Crystal & Space group & Functional & Calculated lowest direct bandgap [eV] \\
\hline
tetragonal LLTO (LaLiTi$_2$O$_6$) & - & HSE03 & 3.474 \\
2H-WTe2 & P63/mmc & LDA & 0.955 \\